| Crystal | Space group | Case | Method | Remark | Result |
|---|---|---|---|---|---|
| Ga1 N1 | P6₃mc, #186 | interstitial copper atom at an I₂-type stacking fault on (0001), charge state +1 | DFT-r2SCAN | not checked against measurements | minimum segregation energy over sites in the planar fault, for the side of the polar fault on which the defect has the lower energy, negative if bound to the fault -0.080 eV |
| bare Ru(0001) | - | ordered monolayer of the carboxylic acid C5H10O2 (R-COOH → RCOO* + ½ H2, R = butyl) | optB88-vdW on rev-vdW-DF2 geometries | this kind of calculation missed its lab check | most favourable monolayer density in terms of energy per molecule (of 3.97, 4.54 and 5.29) 4.54 molecules/nm² |
| gaseous WF2(OH) | - | name: difluoro(hydroxo)tungsten | PBE0-D3(BJ)//ωB97X-D3(BJ) | not checked against measurements | negative-ion vertical detachment energy 1.09 eV |
| α-quartz SiO₂ | - | point defect Ag_Si | DFT-HSE06 | - | highest stable defect charge state 2 e; lowest stable charge state -3 e |
| Si monolayer on Ge(001)-(2×1), bare except at the reaction site | - | reaction H* + H* → H2(g) (recombinative desorption) at neighbouring atoms of two dimers in one row (Si-H and Si-H), 2.56 nm² slab cell | transition-state theory on r²SCAN+rVV10 | this method missed its lab check on barriers; a bare dimer is flat rather than buckled in some state; a state with two lone dangling bonds may have a lower, spin-polarized form | log10 k (k in s⁻¹) at 300 °C -5.7; log10 k (k in s⁻¹) at 400 °C -2.7; log10 k (k in s⁻¹) at 500 °C -0.6 |
| clean W(110) surface | - | WCl5 adsorbed on a full inhibitor layer of (dimethylamino)trimethylsilane (bound by SiMe3(NMe2) → SiC5H14N* + ½ H2; 2.0 per nm²), lateral cell area: 1.48 nm² | transition-state theory on rev-vdW-DF2//r²SCAN+rVV10 | not checked against measurements; the inhibitors move aside, over an unknown barrier; with estimated vibrations | molecular desorption activation energy from the local Arrhenius slope at 400 °C 4.51 eV; log10(k_des/s⁻¹) for molecular desorption at 250 °C -25.9; log10(k_des/s⁻¹) for molecular desorption at 400 °C -16.2; log10(k_des/s⁻¹) for molecular desorption at 550 °C -10.1 |
| gas-phase dissociative ionization e⁻ + SiF3(acac) → SiF2(acac)⁺ + F + 2 e⁻ | - | acac: acetylacetonato | r²SCAN-D4//ωB97X-D3(BJ) | not checked against measurements | minimum energy thermochemically required for the reaction at 0 K 11.30 eV |
| β-Si₃N₄(0001) with 6.0 OH/nm² and 6.0 NH/nm² | - | reaction O-H* + Ru(tmm)(CO)3 → O-Ru(CO)3(tmm·H)* (Ru(tmm)(CO)3 = tricarbonyl(trimethylenemethane)ruthenium) at a full inhibitor layer of bis(dimethylamino)dimethylsilane (bound by SiMe2(NMe2)2 + H* → SiC4H12N* + C2H7N; 2.0 per nm²), less one molecule per cell,, lateral cell area: 1.50 nm² | rev-vdW-DF2//r²SCAN+rVV10 | not checked against measurements; the slab has a lower form | saddle-point energy relative to the isolated reactants 0.76 eV; barrier height measured from the adsorbed state 1.40 eV; shift of the transition-state energy by the inhibitor, inhibited less uninhibited surface, each at its best site -0.10 eV; energy of the adsorbed products relative to the separated reactants -0.30 eV |
| gas-phase bond cleavage in FeI₂(CO)⁻ yielding FeI(CO) + I⁻ | - | - | ωB97M-V//ωB97X-D3(BJ) | not checked against measurements | dissociation energy at 0 K 2.06 eV |
| hydrogen adatom on the (111) face of rhodium with a pre-existing C5H5 adlayer of 2.5 rings per nm² | - | simulation cell of 1.57 nm² in the surface plane | r²SCAN+rVV10//rev-vdW-DF2 | the same calculation in rev-vdW-DF2 missed its lab check on clean surfaces; the slab's lower magnetic state isn't used | ΔE_f (vs. H₂(g)) -0.57 eV |
| SiH2Cl2 adsorbed on a free monolayer of MoS2 | - | coverage 0.72 per nm², intact | r²SCAN+rVV10 | - | q_ads (Bader, net) 0.00 e; adsorption-induced change in vacuum level, ΔE_vac -0.11 eV |
| Si-doped SnO₂ (P42/mnm, 4.17% of Sn sites substituted, 1.1×10²¹ cm⁻³) | - | periodic neutral impurities, r2SCAN lattice of the undoped host, spin-orbit coupling neglected | DFT-r2SCAN | not checked against measurements | number of free carriers each dopant contributes to the host bands 0.00 |
| hydrogen-passivated Si(110) surface with one H per outermost Si atom | - | F atom (bonded to Si of the surface; one of 2 alike) of reacted F2 (split into 2 × F (on Si)), adsorbed at an areal density of 0.80/nm² | r²SCAN ΔSCF on r²SCAN+rVV10 geometries | other products may be lower | F 1s XPS binding energy referred to the vacuum level of the surface before adsorption and calibrated to a single measured peak 690.59 eV |
| 180° domain wall on (100) in ferroelectric orthorhombic Pca2_1 Hf₀.₅Zr₀.₅O₂ with Ce substituted for Hf at the wall | - | with the tetragonal pattern reversed and the polar layers in register, cations ordered in planes that alternate along c, charge 0, defect at (0, 0, 0) of the non-polar parent's cell, one defect per 51 Å² of wall | PBEsol on r²SCAN+rVV10 geometries | not checked against measurements | absolute domain-to-domain energy difference of the defect 0.001 eV |
| one Ta atom filling a monovacancy 4.6 Å beneath the Nb(110) surface | - | - | RPBE on rescaled rev-vdW-DF2 geometries | the same calculation in rev-vdW-DF2 missed its lab check on pure metals | substitutional formation energy E_form (Ta supplied by solid tantalum, Nb removed to solid niobium) -0.02 eV |
| the gas-phase dissociation CuCp(OH2) → Cu(OH2) + Cp | - | - | PBE0-D3(BJ)//ωB97X-D3(BJ) | not checked against measurements | bond dissociation energy at 0 K 2.81 eV |
| Ga1 In1 O4 Zn1 | P2/m, #10 | Hᵢ-Oᵢ complex, chemically ordered cations, lowest-energy relaxed structure in each charge state | DFT-HSE06 | not checked against measurements | thermodynamic transition level ε(+1/-1) relative to the valence band maximum at a hydrostatic volumetric strain of -1.5% 1.997 eV; thermodynamic transition level ε(+1/-1) relative to the valence band maximum at a hydrostatic volumetric strain of +1.5% 2.038 eV; CTL (+1/-1) referenced to the valence band edge, +2% in-plane biaxial strain on (001) 1.763 eV; ε(+1/-1) − E_VBM under [100] uniaxial stress at -1% strain 2.035 eV; ε(+1/-1) − E_VBM under [100] uniaxial stress at +1% strain 2.006 eV |
| CHC(C)CH* → CHCC* + CH* on Mo(111) | - | - | optB88-vdW//rev-vdW-DF2 | not checked against measurements | reaction energy with each species adsorbed separately -0.20 eV |
| ZnCl₂⁻ + AsH₃⁺ ion-pair channel of gas-phase ZnCl₂(AsH₃) under electron impact | - | - | B2GP-PLYP-D3(BJ)//ωB97X-D3(BJ) | not checked against measurements | minimum energy thermochemically required for the reaction at 0 K 8.92 eV |
| gas-phase dissociative electron attachment e⁻ + SnH3(SMe) → SnH3⁻ + SMe | - | - | ωB97M-V//ωB97X-D3(BJ) | not checked against measurements | minimum energy thermochemically required for the reaction at 0 K 1.02 eV |
| alpha-Co | - | Sn_Co-V_Co complex, in the lowest-energy configuration along its migration path | DFT-PBEsol | a rival form or path lies close; the same calculation in RPBE missed its lab check | lowest eigenvalue of the elastic dipole tensor (positive for lattice expansion) 2.0 eV; median of the three elastic dipole tensor eigenvalues (positive when the crystal tends to expand) 7.8 eV; highest principal component of the elastic dipole tensor, P_max (positive for expansion of the host) 9.1 eV |
| a vacancy of O at the 180° domain wall on (100) in polar orthorhombic (Pca21) HfO2 | - | with the tetragonal pattern reversed and the polar layers in register, charge +2, defect at (0.25, 0.75, 0.25) of the non-polar parent's cell, 3-fold O site, one defect per 51 Å² of wall | r²SCAN on r²SCAN+rVV10 geometries | not checked against measurements; uncorrected for its images' field, which can attract the wall | absolute domain-to-domain energy difference of the defect 0.001 eV |
| bixbyite In2O3 | Ia-3 | Mg on In's site next to a vacancy of In, charge 0, spin 1, on the In site with 6 O at a mean 2.18 Å and the In site with 6 O at a mean 2.19 Å, about C1 symmetry, nucleus: In with 5 O at 2.09 to 2.16 Å, 3.71 Å from the atom with the most spin | PBEsol on HSE06 geometries | the isotropic part lacks core polarization | indium-115 isotropic HFC constant -5.39 MHz; ¹¹⁵In anisotropic HF coupling A_aniso (A∥ = A_iso + 2A_aniso) 0.94 MHz |
| gas-phase reaction HCl + Si(OCH3)(OSiH3)3 → Si(OH)(OSiH3)3 + CH3Cl | - | second reactant: a molecular model of a methoxy group; surface modeled: silica | ωB97M-V//ωB97X-D3(BJ) | - | Eckart transmission coefficient for the highest-energy transition state at 100 °C 1.3; Eckart transmission coefficient for the highest-energy transition state at 200 °C 1.1; Eckart transmission coefficient for the highest-energy transition state at 300 °C 1.1; Eckart transmission coefficient for the highest-energy transition state at 400 °C 1.1 |
| MgO(111) after surface hydroxylation, with 13.1 OH/nm² in bridging positions | - | Hf atom (in Cl3Hf; bonded to 3 Cl, and to 3 O of the surface) of the adsorbed product of the step O-H* + HfCl4 → O-HfCl3* + HCl, adsorbed at an areal density of 1.09/nm² | r²SCAN ΔSCF on r²SCAN+rVV10 geometries | not checked against measurements; the product may have lower forms; less sure for a transition metal in a compound | E_B(Hf 4f7/2) − E_B(Hf 4f7/2 of Hf bonded to 4 Cl in gas-phase HfCl₄) -4.84 eV; Hf 4f7/2 CLS in the initial-state approximation, relative to Hf bonded to 4 Cl in an isolated HfCl₄ molecule -3.98 eV; final-state effect on the Hf 4f7/2 core-electron binding energy shift from Hf bonded to 4 Cl in gaseous HfCl₄ -0.86 eV |
| aqueous conversion of [CeCl(OH)(H2O)6]⁺ (dodecahedral, doublet) to [CeCl(OH)(H2O)4]⁺ (octahedral, doublet) | - | equation balanced using liquid H2O | LC-ωPBE-D3(BJ)/SMD//B3LYP-D4 with no outer waters | not checked against measurements | standard-state Gibbs free energy change (25 °C) -1.0 kJ mol⁻¹ |
| a Si dangling bond (backed by two C and one N) near the interface of nitrided SiO2 on 4H-SiC(11-20) | - | 0.6 Å into the 4H-SiC from interface 2, total charge +1, reaction: Si-H + H on an anion → bare Si + H2 | HSE06 + transition-state theory with a kT/h prefactor | one path at one site in one model; the reactants have a lower arrangement; this method missed its lab check | log10 k_f (k_f in s⁻¹, ZPE-corrected) at 125 °C 6.9; log10 k_f (k_f in s⁻¹, ZPE-corrected) at 400 °C 9.6 |
| N1 V1 | P6̄m2, #187 | point defect Ruᵢ | PBEsol on r²SCAN geometries | not checked against measurements; it pushes an atom of V off its site | solution energy of Ru relative to bulk Ru 12.19 eV |
| wurtzite-type Ga₀.₇₅Sc₀.₂₅N with yttrium substituted on 16.7% of the cation sites | - | no applied stress, one quasirandom Ga₂₈Sc₁₂Y₈N₄₈ supercell, single-domain homogeneous reversal by way of the h-BN-type structure | r²SCAN+rVV10 | - | average volume per cation in the transition-state structure 25.05 Å3; c/a at the transition state 1.316; theoretical VBM–CBM gap (at the transition state) 1.70 eV |
| Si_Ru in a-Ru₇₀Ta₃₀ | - | mean across local environments, one per site | PBEsol on r²SCAN geometries | the same calculation in r2SCAN missed its lab check; a learned potential made the glass; sites were chosen for an easy hop of the host's atom | vacancy-hop activation energy relative to Ru self-diffusion (migration barrier difference minus binding energy) -0.21 eV |
| amorphous WO₃, OH coverage 4.1 nm⁻² (native WOx model) | - | reaction O-H* + HfCl4 → O-HfCl3* + HCl at a full inhibitor layer of (dimethylamino)trimethylsilane (bound by SiMe3(NMe2) + H* → SiC3H9* + C2H7N; 2.7 per nm²), less one molecule per cell,, surface cell area 1.46 nm², p = 10 Pa | transition-state theory on rev-vdW-DF2//r²SCAN+rVV10 | not checked against measurements; from a constrained structure, not a true saddle; one patch of a glass that a learned potential made; with estimated vibrations | lg(r_net / s⁻¹) per site, competing pathways excluded, T = 150 °C -9.4; lg(r_net / s⁻¹) per site, competing pathways excluded, T = 250 °C -7.8; lg(r_net / s⁻¹) per site, competing pathways excluded, T = 350 °C -6.7 |
| CCCHCHCHCHCHCO/Cu(111) | - | - | rev-vdW-DF2 | this method missed its lab check | formation energy w.r.t. CH₄(g) + H₂O(g) + H₂(g) 11.89 eV |